formula, space group, system, functional, remark, result
Ba6RhSb2, P31m, "neutral Sb interstitial, 27-atom cell", rev-vdW-DF2, -, density of states within about 0.4 eV of the Fermi energy 0.702 states/eV per atom
Ni12Re2W, I4/m, -, r2SCAN meta-GGA, -, E_f -0.04 eV per atom
Nb3Te, Pm-3n, "Br substituting for Te, 1 in 16", r2SCAN meta-GGA, -, ΔE_sub 2.53 eV
Au4LaMgZn2, R-3m, "neutral magnesium vacancy, 32-atom cell, from the pure elements", GGA-PBEsol, doubtful, defect formation enthalpy ΔHf 1.43 eV
Al2GaP2Sb, I-4m2, "indium dopant on a gallium site, 1 in 5", r2SCAN meta-GGA, -, ΔE_sub 0.13 eV
MgZn2Zr, P4/mmm, "(110)-oriented surface, 6.5 Å film", DFT-LDA, -, density of states within about 0.2 eV of the Fermi energy 0.762 states/eV per atom
Ga7Ni3, Im-3m, "iron dopant on a nickel site, 1 in 12", GGA-PBEsol, -, density of states within about 0.4 eV of the Fermi energy 0.349 states/eV per atom
In2MnZr6, P-62m, "neutral zirconium vacancy (14-fold site), 27-atom cell, from the pure elements", HSE06 hybrid DFT, doubtful: it includes the strain energy of another functional's geometry, defect formation enthalpy ΔHf 2.77 eV
ordered In0.25Ga0.75P0.75Sb0.25, P3m1, "zinc dopant on a gallium site (next to 1 P and 3 Sb), 1 in 12", r2SCAN+rVV10, "doubtful: the moment doesn't fit the electron count, so bands are partly filled on this k-mesh", calculated E_LUMO − E_HOMO 0.000 eV
BiInSb6Te12, P1, "neutral Sb vacancy (site 1 of 6), 40-atom cell", HSE06+D3(BJ), -, calculated largest spacing between adjacent energy levels near the Fermi level 0.320 eV; calculated E_LUMO − E_HOMO 0.000 eV
CuHfZn, P-6m2, "(11-20)-oriented surface, 10.7 Å film", r2SCAN+SOC, -, density of states within about 0.2 eV of the Fermi energy 0.758 states/eV per atom
CoFe5, P-3m1, "(11-20)-oriented surface, 5.9 Å film", HSE12s, doubtful: it includes the strain energy of another functional's geometry, γ_surf 1.86 J/m2
BiGaGe2, I-42d, "(110)-oriented surface, 10.6 Å film", HSEsol, -, calculated VBM–CBM gap 0.00 eV
CoPt, -, "(001) film, about 7 Å thick", optPBE-vdW, -, density of states within about 0.2 eV of the Fermi energy 1.218 states/eV per atom; spin polarization near EF -56.26 %; maximum spin magnetic moment on a single atom 1.834 Bohr magnetons
SrZn, Pnma, "(001)-oriented surface, 12.4 Å film", r2SCAN+D3(BJ)-ATM, -, workfunction 2.72 eV
Ir3Pt, P4/mmm, "(110)-oriented surface, 7.7 Å film", r2SCAN meta-GGA, -, γ_surf 2.87 J/m2
HfMg3Sc4, P4/mmm, "neutral scandium antisite on the magnesium site (site 1 of 2), 32-atom cell", GGA-PBEsol, -, density of states within about 0.4 eV of the Fermi energy 1.193 states/eV per atom
FrLiPo, P4/nmm, "neutral interstitial hydrogen atom, 24-atom cell", optB86b-vdW, "doubtful: the moment doesn't fit the electron count, so bands are partly filled on this k-mesh", total spin magnetic moment of the cell 0.846 Bohr magnetons; maximum spin magnetic moment on a single atom 0.123 Bohr magnetons
ordered Mg0.25Hg0.75S0.25Te0.75, Pm, -, HSE06 hybrid DFT, -, mean atomic volume 32.3 A^3/atom
SrRh6GeAs3, P-6m2, "neutral Ge-on-As antisite, 33-atom cell, from the pure elements", BEEF-vdW, doubtful: it includes the strain energy of another functional's geometry, defect formation enthalpy ΔHf -0.08 eV
H3Lu3Se2Te, R32, -, PBEsol+D3(BJ), -, CBM effective mass 0.22 m_0
Ca2Ge3O8, C2/m, -, r2SCAN meta-GGA, -, CBM effective mass 0.39 m_0
ordered SnSi2.5Ge0.5C3, P1, "neutral germanium self-interstitial, 28-atom cell", r2SCAN+D3(BJ), -, density of states within about 0.4 eV of the Fermi energy 0.123 states/eV per atom
Zr5CN4, Immm, "(010) surface, 4.6 Å film", r2SCAN meta-GGA, -, mean nearest-neighbor separation 2.206 Å; height difference between the highest and lowest nuclei in the film 2.416 Å; smallest interatomic separation 2.190 Å
Ge3Sb2Se3Te3, P1, "neutral tellurium vacancy (next to 6 Sb), 33-atom cell", GGA-PBEsol, "doubtful: the average over energy may be far from the value at the Fermi level itself, and can even change the other way", density of states within about 0.4 eV of the Fermi energy 0.225 states/eV per atom
Au8InSn2, C2/m, "(100)-oriented surface, 22.1 Å film", HSE06 hybrid DFT, -, calculated VBM–CBM gap 0.00 eV
Ge2La3Pt4, C2/m, "(010)-oriented surface, 4.3 Å film", vdW-DF-cx, doubtful: it includes the strain energy of another functional's geometry, γ_surf 1.40 J/m2
CHf2Rh6, Fm-3m, "(111)-oriented surface, 18.3 Å film", HSE12, doubtful: it includes the strain energy of another functional's geometry, γ_surf 2.56 J/m2
At2Cl2Cs2Pb, I4/mmm, "neutral chlorine antisite on the astatine site, 35-atom cell, from the pure elements", HSE06 hybrid DFT, doubtful: it includes the strain energy of another functional's geometry, defect formation enthalpy ΔHf -0.41 eV
Ir2Rh7, P-31m, "platinum dopant on an iridium site, 1 in 6", PET-OMat-S (machine-learned potential), -, ΔE_sub 0.03 eV
BaBiLa, I4/mmm, "(100)-oriented surface, 9.9 Å film", GGA-PBEsol, -, γ_surf 0.63 J/m2
FeRu3Zn12, Amm2, -, r2SCAN meta-GGA, -, density of states within about 0.4 eV of the Fermi energy 0.269 states/eV per atom; spin polarization near EF -7.22 %; maximum spin magnetic moment on a single atom 2.429 Bohr magnetons